First-principles data

| Compound | Symmetry | System | Functional | Remark | Result | expt. |
|---|---|---|---|---|---|---|
| Au1 La1 Sb2 Zn1 | P3m1, No. 156 | - | MS1 | doubtful: it includes the strain energy of another functional's geometry | formation energy -0.7 eV/atom | - |
| O6 Rh1 Ru1 Sr2 | R-3, No. 148 | - | r²SCAN+SOC | - | calculated Eg 0.2 eV | - |
| C1 N1 | P6₃mc, No. 186 | - | PET-OMAD-S (machine-learned potential) | - | energy difference ΔE with respect to the Pnnm phase 1281 meV atom⁻¹ | - |
| Cd1 Hg1 Mg1 Te3 | C222₁, No. 20 | - | PBEsol+D3(BJ) | - | effective mass of electrons 0.08 m_0 | - |
| Ag1 Ca1 Mg1 Sr1 | P-1, No. 2 | - | HSE | - | calculated Eg 0.0 eV | - |
| Cd2 Hg4 Se1 Te5 | Cm, No. 8 | - | r²SCAN | - | formation energy -0.3 eV/atom | - |
| Ge4 Hf1 Ta4 Ti1 Zr2 | P4mm, No. 99 | +2% [100] uniaxial strain | optB88-vdW | - | calculated Eg 0.0 eV | - |
| LaTeSe2O | P4/nmm | - | r²SCAN+rVV10 | doubtful: it includes the strain energy of another functional's geometry | formation energy -1.8 eV/atom | - |
| C1 O2 | P4₂/mnm, No. 136 | at 6 GPa | HSE06+D3 | - | lattice constant a 3.887 angstrom; unit-cell parameter c 4.414 angstrom; density ρ 2.192 g cm⁻³; ⟨dNN⟩ 1.159 angstrom; minimum distance from O to its nearest neighbors 1.159 angstrom; maximum first-shell O–neighbour separation r_max 1.159 angstrom | C1 O2 (dry ice, Pa-3) at ambient pressure: density = 1560 kg/m³ |
| Cd1 Se1 Sn1 Te1 | P6₃mc, No. 186 | - | HLE17 | - | effective mass of electrons 0.17 m_0 | - |
| Cr1 N1 V2 Zn1 | P4/mmm, No. 123 | - | AM05 | - | mean atomic volume 11 Å^3/atom | - |
| Ba2SrSn2O7 | I4/mmm | - | SevenNet-l3i5 (machine-learned potential) | - | minimum optical phonon frequency ω_min at the Γ point (imaginary modes negative) 42.17 cm^-1 | - |